formula, system, functional, ionisation energy [eV]
ZrMoS₄ (zirconium molybdenum sulfide), "free-standing 2D crystal, +2.4% in-plane biaxial strain", optB88-vdW, 6.3